First-principles data

| compound | space group | functional | bulk modulus [GPa] |
|---|---|---|---|
| F3FeOZn | P2_1/m | r2SCAN+U | 45 |
| AgLaOTe | R-3m | DFT (r2SCAN) | 71 |
| Ru4GaGe3 | Im-3m | r2SCAN+rVV10 | 242 |
| Ba4FeO12Os2Sr | P4 | r2SCAN+U | 116 |
| Sb2SiTi5 | I4/mcm | DFT (r2SCAN) | 131 |
| Al2GaNi | Pnma | DFT (r2SCAN) | 120 |
| Fe17Si8Ti7 | Fm-3m | DFT (r2SCAN) | 251 |
| C4MoTa2V | P6_3/mmc | DFT (r2SCAN) | 314 |
| ZrRuPo | F-43m | DFT (r2SCAN) | 136 |
| AsPaSe | P4/nmm | r2SCAN+rVV10 | 94 |
| N4Sc6Si | I4/mmm | DFT (PBEsol) | 154 |
| LaSmTa2O8 | P2 | DFT (r2SCAN) | 154 |